Simulation summary

We ran the study of a defect (r²SCAN, against HSE06's band edges) on Fe on Cu's site in Cu2HgSiS4 in Pmn21 and found that its E_f(defect) at EF = (EV + EC)/2 for the most favorable chemical potentials is 0.72 eV.